Computed values

MgPb3S4 [Pm-3m, no. 221] by DFT-PBEsol (remark: doubtful: the cell and its end members may not have kept one structure) => energy relative to the composition-weighted average of PbS and MgS in their Fm-3m forms 107.1 meV/atom